Calculated properties

Compound; Space group; Case; Method; Remark; Surface energy σ [J/m2]; expt.
ZnTe; Pmmn; (100) surface, 8.6 Å film; HSE06; doubtful: it includes the strain energy of another functional's geometry; 0.2; ZnTe (F-43m): surface energy = 0.56 J/m² ((110) face, fracture energy, fracture experiments)